Calculated properties

diffusion of the interstitial H along the Σ9 (221)[1-10] symmetric tilt grain boundary in CsCl-type RuAl by r²SCAN (remark: not checked against measurements) -> segregation energy relative to the same defect in bulk RuAl (negative = favourable) -0.44 eV